Calculated properties

Crystal	Space group	System	Method	Remark	Surface energy [J/m2]	observed
Ru5Rh2(100) surface	#12	8.8 Å thick	PET-OMat-S (machine-learned potential)	-	2.60	-
CeS	Fm-3m	(110) surface, 4.0 Å film	r²SCAN	-	1.34	-
CoNiSi4(11-20) surface	#166	7.5 Å thick	GGA-PBE	doubtful: it includes the strain energy of another functional's geometry	1.43	-
CsKO	F-43m	(110) surface, 4.7 Å film	MACE-MPA-0 (machine-learned potential)	-	0.10	-
Bi2O2Se(101) surface	#139	7.4 Å thick	PET-OMAD-S (machine-learned potential)	-	0.49	-
fluorite-type LuH2(111) surface	-	8.7 Å thick	PBE+D3	doubtful: it includes the strain energy of another functional's geometry	1.23	-
HfTiCSi(100) surface	#31	7.6 Å thick	GGA-PBEsol	-	2.04	-
Ni2GeSi(010) surface	#11	6.8 Å thick	RPBE	doubtful: it includes the strain energy of another functional's geometry	1.54	-
fluorite-type Al2Cu(110) surface	-	16.4 Å thick	EAM (force field)	-	1.04	-
Cd3F2Br4(100) surface	#139	4.0 Å thick	PET-MAD-S 1.6 (machine-learned potential)	-	0.23	-
ε-FeSi-type NiSi(001) surface	-	8.9 Å thick	PET-MAD-S 1.6 (machine-learned potential)	-	0.95	-
ZrTiC2(010) surface	#59	4.8 Å thick	GGA-PBEsol	-	3.12	-
InGa2N3(010) surface	#8	15.0 Å thick	PBE+D3(BJ)	doubtful: it includes the strain energy of another functional's geometry	1.77	-
TiSnO4(100) surface	#65	10.0 Å thick	MACE-MPA-0+D3(BJ) (machine-learned potential)	-	1.34	-
monoclinic HfO2	P21/c	(010) surface, 7.8 Å film	GGA-PBE	doubtful: it includes the strain energy of another functional's geometry	2.50	-
beta-Si3N4(0001) surface	#176	4.4 Å thick	non-SCC DFTB (tight binding)	-	1.64	Si3N4 (phase not stated): mean surface energy = 1.8 J/m² (powder, clean, not oxidised)